{"compound": "O_i in a-In-Ga-Zn-O (In:Ga:Zn = 1:3:6)", "system": "at a site where it rests at charge 0 as a peroxide ion, with O bonded to Ga at 2.25 Å, In at 2.27 Å, and O bonded to Ga at 1.92 Å, Zn at 2.03 Å, Zn at 2.27 Å", "method": "HSE06 (relaxed in HSE06)", "remark": "a learned potential made the glass; not checked against measurements, and a related check on crystals missed; one site in one model", "correlation energy U including structural relaxation [eV]": -0.56}
{"compound": "diamond (C)", "system": "substitutional Al impurity, q = +1, S = 2/2, without phonon–carrier scattering, n_def = 1×10²⁰ cm⁻³", "method": "HSE06 (partly with r2SCAN force constants) + T-matrix and Boltzmann transport", "remark": "the same calculation in r2SCAN missed its lab check on dopants that give free carriers; leaves out scattering by the defect's spin or reorientation; rough, as its spin state depends on the k-points", "relative reduction in κph (300 K) [%]": 73, "defect-induced thermal resistivity at 300 K [m K/kW]": 1.0}
{"compound": "La-doped wurtzite Al0.75Sc0.25N with La on 16.7% of cation sites", "system": "(0001)-oriented film at +1% biaxial strain, single Al28Sc12La8N48 special quasirandom structure", "method": "LDA", "remark": "not checked against measurements", "static dielectric constant perpendicular to c at fixed strain": 13.35, "κ33 (static, fixed strain)": 17.26}
{"compound": "a (100) superlattice of rutile TiO2 and GeO2", "system": "7 and 1 cation planes in turn, stress-free, space group P2/m, the ideal rutile cell's axes, single domain at 0 K and fixed strain", "method": "LDA", "remark": "the same calculation in r2SCAN+rVV10 missed its lab check; undoped rutile TiO2 comes out much too soft", "out-of-plane dielectric constant between fields of ±1 MV/cm": 74.6, "induced polarization P_ind (1 MV/cm, E ⊥ layers) [μC/cm²]": 6.51, "volumetric energy density on charging to 1 MV cm⁻¹ perpendicular to the layer planes [J/cm³]": 3.25}
{"compound": "acid hydrolysis of the Si–C bond in the low-k organosilicate cluster model SiF3-CH3 by aqueous H3O⁺", "system": "no further explicit waters, etchant at 1 mol/L, direct path with no adduct", "method": "ωB97M-V/SMD//B3LYP-D4", "remark": "this method missed its lab check; the change with temperature is unreliable; with so few waters the separated reactants lie too high, so the etchant seems too reactive", "Gibbs free energy barrier at 80 °C (largest rise from the reactants or any preceding minimum) [kJ mol⁻¹]": 195.2, "log10 of the Eyring rate constant per bond (s⁻¹) at 80 °C and 1 M etchant": -16.0, "Gibbs free energy barrier at 160 °C (largest rise from the reactants or any preceding minimum) [kJ mol⁻¹]": 204.5, "log10 of the Eyring rate constant per bond (s⁻¹) at 160 °C and 1 M etchant": -11.7}
{"compound": "SiO2 in the amorphous state", "system": "reaction Si-O + H2O → Si-OH + H-O of one molecule with one Si-O bond, one bond selected for low E_product, r = 1.65 Å, θ(Si–O–Si) = 157°, nearest neighbors of attacked Si: 4 O, of leaving O: 2 Si", "method": "rev-vdW-DF2 on r2SCAN+rVV10 geometries", "remark": "not checked against measurements; a learned potential made the glass", "initial-state energy (molecule next to the bond) referenced to the free gas and the bare glass [eV]": 0.08}
{"compound": "monoclinic ZrO2", "system": "Ar at an interstitial site", "method": "r2SCAN with HSE06 band edges", "remark": "the carriers may be the host's own; a lower state may be missing; the host's gap may be too narrow; the carriers probably lie mostly on the host's atoms", "ε(2+/0) − Ev [eV]": 1.63, "Ec − ε(2+/0) [eV]": 3.58, "ε(0/−) − Ev [eV]": 4.80, "Ec − ε(0/−) [eV]": 0.40}
{"compound": "gas-phase reaction Y(SMe)3 → Y(SMe)2 + SMe", "method": "a collision-limit estimate on r2SCAN-D4//PBE0-D3(BJ)", "remark": "not checked against measurements", "log10 of the upper-bound first-order rate constant (s⁻¹) in the high-pressure limit at 200 °C": -21.3, "log10 of the upper-bound first-order rate constant (s⁻¹) in the high-pressure limit at 300 °C": -14.2, "log10 of the upper-bound first-order rate constant (s⁻¹) in the high-pressure limit at 400 °C": -9.2}